First-principles data

r2SCAN+rVV10 predicts that Pt(SO$_{4}$)$_{2}$ (space group C2/m) has a cohesive energy with SOC of 4.21 eV per atom.
r²SCAN gives RhAsSe (space group P2$_{1}$3) (remark: without LO-TO splitting) a highest-frequency Γ mode without LO–TO splitting of 274 cm^-1.
r²SCAN predicts that PtIn$_{6}$Ga$_{2}$O$_{8}$ (space group Fm-3m) (at 600 kelvin) has a lattice thermal conductivity κ$_{L}$ of 5.3 W/m-K, a phonon thermal conductivity of the isotopically pure crystal of 5.3 W/m-K, a lattice thermal conductivity κ$_{L}$ for 100 nm grains of 3.2 W/m-K, a thermal diffusivity due to phonons of 2.0 mm²/s, an isochoric heat capacity Cv of 2.66 MJ/(m³ K) and a C$_{v}$-weighted anharmonic phonon linewidth as % of frequency of 4.6.
r2SCAN+U predicts that Ba$_{2}$Ni$_{3}$F$_{10}$ (space group C2/m) (remark: without LO-TO splitting) has a highest-frequency Γ mode without LO–TO splitting of 513 cm^-1.
HSE06 + spin-orbit coupling gives holes in MgCrO4 (space group C2/m) (remark: The holes are so heavy that they may hop rather than move in bands, which the calculation assumes) a S at carrier concentration 1e+18 cm⁻³ and T = 300 K of 763 uV/K, a S at carrier concentration 1e+19 cm⁻³ and T = 300 K of 565 uV/K, a S at carrier concentration 1e+20 cm⁻³ and T = 300 K of 366 uV/K and a S at carrier concentration 1e+21 cm⁻³ and T = 300 K of 166 uV/K.
r²SCAN predicts that Cu$_{2}$CdSiTeS$_{3}$ (space group Cm) has an elastic constant C$_{46}$ of -1.6 GPa.
PBEsol + spin-orbit coupling predicts that Ir$_{2}$GaAl (space group P4/mmm) has an electrical resistivity at 300 K of 11.0 μΩ·cm.
r2SCAN + spin-orbit coupling gives Ca$_{2}$ZnPN (space group P2$_{1}$/m) a σ/τ (undoped, 600 K) of 0.00014 ×10¹⁸ per Ω m s and a σ/τ (undoped, 900 K) of 0.011 ×10¹⁸ per Ω m s.
r²SCAN predicts that Ca5Al2Si3O14 (space group C2/c) has a maximum polar-mode LO frequency ω$_{LO}$ of 1139 cm^-1.
HSE06 + spin-orbit coupling gives electrons as charge carriers in CdSe (space group P6$_{3}$mc) a S at carrier concentration 1e+18 cm⁻³ and T = 900 K of -365 uV/K, a S at carrier concentration 1e+19 cm⁻³ and T = 900 K of -181 uV/K and a S at carrier concentration 1e+20 cm⁻³ and T = 900 K of -64 uV/K.
r²SCAN predicts that BiCdS$_{2}$Br (space group C2/m) has a calculated minimum direct band gap of 2.15 eV and a calculated energy gap including spin-orbit interaction of 1.72 eV.
r2SCAN+U gives MnVP$_{2}$O$_{7}$ (space group C2) (at 300 kelvin) a phonon frequency below which 50% of the heat is carried of 87 cm^-1 and a phonon frequency below which 90% of the heat is carried of 311 cm^-1.